At the r2SCAN+U level, triclinic Pu3RbO9 (space group No. 2) shows an O 2p orbital occupancy per atom of 4.4 and a normalized first moment of the occupied O 2p projected density of states about EF of -3.39 eV.

According to r2SCAN, monoclinic CuNi3Mn (space group No. 5) has a Mn 3d orbital occupancy per atom of 5.7, a normalized first moment of the occupied Mn 3d projected density of states about EF of -2.77 eV, a Ni 3d orbital occupancy per atom of 8.9, a normalized first moment of the occupied Ni 3d projected density of states about EF of -2.06 eV, a Cu 3d orbital occupancy per atom of 9.7 and a normalized first moment of the occupied Cu 3d projected density of states about EF of -3.19 eV.

According to r2SCAN, triclinic AlIn3Cu4Se8 (space group No. 1) has a Se 4p orbital occupancy per atom of 4.7 and a centroid of the occupied Se 4p PDOS (E_VBM = 0) of -3.73 eV.

According to r2SCAN, tetragonal ZnIr3Ru2 (space group No. 123) has a Ru 4d orbital occupancy per atom of 7.1, a normalized first moment of the occupied Ru 4d projected density of states about EF of -3.43 eV, an Ir 5d orbital occupancy per atom of 7.9, a normalized first moment of the occupied Ir 5d projected density of states about EF of -3.56 eV, a Zn 3d orbital occupancy per atom of 10 and a normalized first moment of the occupied Zn 3d projected density of states about EF of -7.40 eV.

At the r2SCAN level, monoclinic Sn3GaAg (space group No. 12) shows an Ag 4d orbital occupancy per atom of 9.7, a normalized first moment of the occupied Ag 4d projected density of states about EF of -5.41 eV, a Ga 4s orbital occupancy per atom of 1.3, a normalized first moment of the occupied Ga 4s projected density of states about EF of -5.93 eV, a Ga 4p orbital occupancy per atom of 2.0 and a normalized first moment of the occupied Ga 4p projected density of states about EF of -3.83 eV.

At the r2SCAN level, monoclinic Pb2C2O4Cl2 (space group No. 12) shows an O 2p orbital occupancy per atom of 4.7, a centroid of the occupied O 2p PDOS (E_VBM = 0) of -3.50 eV, a Cl 3p orbital occupancy per atom of 5.5 and a centroid of the occupied Cl 3p PDOS (E_VBM = 0) of -1.49 eV.

At the r2SCAN+U level, Li4Co3Sn3Sb2O16 (space group Cm) shows a Sb 5s orbital occupancy per atom of 0.7, a centroid of the occupied Sb 5s PDOS (E_VBM = 0) of -9.20 eV, a Sb 5p orbital occupancy per atom of 1.1, a centroid of the occupied Sb 5p PDOS (E_VBM = 0) of -5.73 eV, an O 2p orbital occupancy per atom of 5.1 and a centroid of the occupied O 2p PDOS (E_VBM = 0) of -3.75 eV.

At the r2SCAN level, hexagonal Au3Pd3Zr (space group No. 176) shows a Zr 4d orbital occupancy per atom of 3.0, a normalized first moment of the occupied Zr 4d projected density of states about EF of -3.45 eV, a Pd 4d orbital occupancy per atom of 9.4, a normalized first moment of the occupied Pd 4d projected density of states about EF of -2.59 eV, an Au 5d orbital occupancy per atom of 9.6 and a normalized first moment of the occupied Au 5d projected density of states about EF of -5.06 eV.

At the r2SCAN+U level, CoSb2O6 (space group P-31m) shows a Co 3d orbital occupancy per atom of 7.1, a centroid of the occupied Co 3d PDOS (E_VBM = 0) of -2.21 eV, a Sb 5s orbital occupancy per atom of 0.7, a centroid of the occupied Sb 5s PDOS (E_VBM = 0) of -8.24 eV, a Sb 5p orbital occupancy per atom of 1.1 and a centroid of the occupied Sb 5p PDOS (E_VBM = 0) of -4.83 eV.

According to r2SCAN, tetragonal Ga4IrNi3 (space group No. 139) has a Ni 3d orbital occupancy per atom of 8.9, a normalized first moment of the occupied Ni 3d projected density of states about EF of -2.25 eV, an Ir 5d orbital occupancy per atom of 8.1, a normalized first moment of the occupied Ir 5d projected density of states about EF of -3.54 eV, a Ga 4s orbital occupancy per atom of 1.0 and a normalized first moment of the occupied Ga 4s projected density of states about EF of -8.15 eV.

According to r2SCAN, monoclinic Rh2Mg3Sr2 (space group No. 12) has a Rh 4d orbital occupancy per atom of 9.1 and a normalized first moment of the occupied Rh 4d projected density of states about EF of -1.77 eV.

According to r2SCAN, orthorhombic SnSr2S5 (space group No. 18) has a Sn 5s orbital occupancy per atom of 1.2, a centroid of the occupied Sn 5s PDOS (E_VBM = 0) of -7.88 eV, a Sn 5p orbital occupancy per atom of 2.0, a S 3p orbital occupancy per atom of 4.9 and a centroid of the occupied S 3p PDOS (E_VBM = 0) of -2.05 eV.